{"formula": "clean antimony-terminated silicon (001) surface, 2×1", "case": "neutral Al atom on Si's site, in-plane supercell area 2.36 nm²", "xc": "r²SCAN+rVV10", "remark": "this method missed its lab check; includes a rearrangement of the surface", "E_seg, 9th → 3rd layer, under a dimer row (negative if favorable) [eV]": 0.07}